Computed values

Crystal & Space group & System & Theory & Remark & Result \\
\hline
Pt$_{5}$In & P2/m, No. 10 & - & OFR2 & - & DOS near E$_{F}$ (about ±0.4 eV) 0.833 states/eV per atom \\
CaZn$_{2}$Ge$_{2}$ & Fmmm, No. 69 & - & PBEsol & doubtful: it relaxed to a cell whose proportions differ from the given one's by over 8% & DOS near E$_{F}$ (about ±0.4 eV) 0.302 states/eV per atom; maximum zone-centre phonon frequency ω$_{max}$ of the modelled cell 248.6 1/cm \\
Sn$_{2}$Cd$_{4}$SeTe$_{5}$ & P3m1, No. 156 & using the Sn$_{2}$Ge$_{4}$SeTe$_{5}$ cell parameters & TASK & doubtful & DOS near E$_{F}$ (about ±0.4 eV) 0.122 states/eV per atom \\
Sc$_{4}$TiVPt$_{6}$ & C2/m, No. 12 & - & rMS-RPBEl & - & DOS near E$_{F}$ (about ±0.4 eV) 0.670 states/eV per atom; spin polarization near the Fermi level 6.96 %; maximum site-projected spin moment 2.381 μB \\
W2Ti2S7Se & P3m1 & +1.5% biaxial strain in the (0001) plane & HSEsol & - & DOS near E$_{F}$ (about ±0.4 eV) 0.189 states/eV per atom \\
TaSn & I4/mmm, No. 139 & - & HSE06 & - & DOS near E$_{F}$ (about ±0.4 eV) 0.575 states/eV per atom; maximum zone-centre phonon frequency ω$_{max}$ of the modelled cell 196.4 1/cm \\
HfZrTa2Se8 & C2/m & - & MS0 & - & DOS near E$_{F}$ (about ±0.4 eV) 0.346 states/eV per atom \\
BaCdPt2In & F222 & - & PBEsol & - & DOS near E$_{F}$ (about ±0.4 eV) 0.486 states/eV per atom; maximum zone-centre phonon frequency ω$_{max}$ of the modelled cell 165.5 1/cm \\
HfZr5N2 & C2 & - & HSE06 & - & DOS near E$_{F}$ (about ±0.4 eV) 0.370 states/eV per atom; mixing enthalpy with respect to P6322 Hf$_{3}$N and P6322 Zr$_{3}$N -0.851 meV atom⁻¹ \\
LiMg$_{3}$Zn$_{6}$Al$_{2}$ & R3m, No. 160 & - & HSE06 & - & DOS near E$_{F}$ (about ±0.4 eV) 0.256 states/eV per atom; mixing enthalpy with respect to R$\bar{3}$m Mg$_{2}$Zn$_{3}$Al and R$\bar{3}$m Li$_{2}$Zn$_{3}$Al -9.686 meV atom⁻¹ \\
Ga2Al3O8 & C2/m & - & optPBE-vdW & - & DOS near E$_{F}$ (about ±0.4 eV) 0.406 states/eV per atom \\
Mo$_{2}$Ge & I4/mcm, No. 140 & - & r2SCAN-L & - & DOS near E$_{F}$ (about ±0.4 eV) 0.843 states/eV per atom \\
AuNiSn4 & P4/mmm & - & TM & - & DOS near E$_{F}$ (about ±0.4 eV) 0.443 states/eV per atom \\
TaTiHfNb$_{3}$Si$_{4}$ & Pm, No. 6 & - & r2SCAN+D3(BJ) & - & DOS near E$_{F}$ (about ±0.4 eV) 0.338 states/eV per atom; mixing enthalpy with respect to P4/m TaTiNb$_{4}$Si$_{4}$ and P4/m TaTiHf$_{4}$Si$_{4}$ -11.51 meV atom⁻¹ \\
TaCo$_{2}$Cu & Immm, No. 71 & - & LDA & - & DOS near E$_{F}$ (about ±0.4 eV) 0.539 states/eV per atom \\
TiTe3 & P21/m & - & r2SCAN+D3(BJ) & - & DOS near E$_{F}$ (about ±0.4 eV) 0.336 states/eV per atom; maximum zone-centre phonon frequency ω$_{max}$ of the modelled cell 257.6 1/cm \\
CaGe$_{2}$P$_{2}$ & C2/m, No. 12 & - & rVV10 & - & DOS near E$_{F}$ (about ±0.4 eV) 0.096 states/eV per atom \\
HfZr5Rh4Cu2 & I4mm & +3% biaxial strain in the (110) plane & HISS & - & DOS near E$_{F}$ (about ±0.4 eV) 0.564 states/eV per atom; elastic strain energy 7.096 meV atom⁻¹; mean in-plane stress (negative in compression) 2.474 GPa \\
PtPdSi & P4/nmm, No. 129 & - & PBEsol & - & DOS near E$_{F}$ (about ±0.4 eV) 0.187 states/eV per atom; maximum zone-centre phonon frequency ω$_{max}$ of the modelled cell 469.0 1/cm \\
TaVIr6Al4 & I4/mmm & - & rMS-RPBEl & - & DOS near E$_{F}$ (about ±0.4 eV) 0.365 states/eV per atom \\
PdPt2TeS4Se & P1 & - & optB88-vdW & - & DOS near E$_{F}$ (about ±0.4 eV) 0.301 states/eV per atom \\
PtAg$_{3}$ & Pm$\bar{3}$m, No. 221 & - & HSE06 & - & DOS near E$_{F}$ (about ±0.4 eV) 0.223 states/eV per atom \\
SiTe2 & Fd-3m & - & SCAN & doubtful & DOS near E$_{F}$ (about ±0.4 eV) 0.504 states/eV per atom \\
Nb$_{4}$Au$_{3}$ & P6/mmm, No. 191 & - & HSE06 & - & DOS near E$_{F}$ (about ±0.4 eV) 0.774 states/eV per atom \\
ZnWSe4 & C2/c & at 3 GPa & optB88-vdW & - & DOS near E$_{F}$ (about ±0.4 eV) 0.363 states/eV per atom \\
La$_{3}$FeNiAu$_{2}$ & Cm, No. 8 & - & PBEsol & not the ground state & DOS near E$_{F}$ (about ±0.4 eV) 0.937 states/eV per atom; spin polarization near the Fermi level -25.34 %; maximum zone-centre phonon frequency ω$_{max}$ of the modelled cell 272.3 1/cm; maximum site-projected spin moment 1.879 μB; mixing enthalpy with respect to C2/m La$_{3}$Ni$_{2}$Au$_{2}$ and C2/m La$_{3}$Fe$_{2}$Au$_{2}$ 34.74 meV atom⁻¹ \\
Pb6GeSn5 & P3m1 & - & LDA & - & DOS near E$_{F}$ (about ±0.4 eV) 0.287 states/eV per atom \\
YMgB$_{4}$ & P6/mmm, No. 191 & superlattice with 1/1 periodicity & HSE06 & - & DOS near E$_{F}$ (about ±0.4 eV) 0.209 states/eV per atom; Voigt–Reuss–Hill shear modulus 113.3 GPa; Young's modulus (Voigt–Reuss–Hill average) 273.3 GPa; C11 381.1 GPa; C12 67.84 GPa; C13 47.80 GPa \\
SrNiAgSi$_{2}$ & F222, No. 22 & - & AM05 & - & DOS near E$_{F}$ (about ±0.4 eV) 0.549 states/eV per atom \\
In$_{4}$Co$_{4}$BiSb$_{3}$ & P$\bar{4}$3m, No. 215 & +2% strain applied along the [110] axis & PBEsol & - & DOS near E$_{F}$ (about ±0.4 eV) 0.754 states/eV per atom; elastic strain energy 2.487 meV atom⁻¹; uniaxial tensile stress (negative in compression) 2.055 GPa \\
CdHgSnGeAs$_{4}$ & I$\bar{4}$, No. 82 & - & PBEsol & - & DOS near E$_{F}$ (about ±0.4 eV) 0.181 states/eV per atom; Voigt–Reuss–Hill shear modulus 22.58 GPa; Young's modulus (Voigt–Reuss–Hill average) 59.88 GPa; maximum zone-centre phonon frequency ω$_{max}$ of the modelled cell 252.2 1/cm; mixing enthalpy with respect to I$\bar{4}$2m Cd$_{2}$SnGeAs$_{4}$ and I$\bar{4}$2m Hg$_{2}$SnGeAs$_{4}$ 0.997 meV atom⁻¹; ν$_{H}$ 0.326 \\
In$_{3}$GaN$_{2}$Sb$_{2}$ & Cm, No. 8 & - & LDA & - & DOS near E$_{F}$ (about ±0.4 eV) 0.180 states/eV per atom \\